amorphous SiO2 with 4.1 F per nm², O atom (bonded to O and Si of the surface) of adsorbed atomic O, coverage 0.69 per nm² / r²SCAN ΔSCF on r²SCAN+rVV10 geometries (remark: not checked against measurements; one small patch, and a learned potential made the glass; the surface is metastable, as it has a lower form; a bond of the surface opens) / initial-state contribution to the O 1s core-level shift relative to O bonded to 2 H in gas-phase H2O: 2.65 eV
fluorinated (-111) facet of m-HfO2 (θ_F = 18.3 nm⁻²), C atom (bonded to H, 2 C and Hf; one of 5 alike) of intact adsorbed HfCp(NMe2)3, surface concentration Γ = 0.76 nm⁻² / PBEsol ΔSCF on r²SCAN+rVV10 geometries (remark: not checked against measurements; the surface is metastable, as it has a lower form; a bond of the surface opens) / C 1s core-level shift (CLS) referenced to the C atom with H, 2 C and Hf neighbors in an isolated HfCp(NMe2)3 molecule: 1.18 eV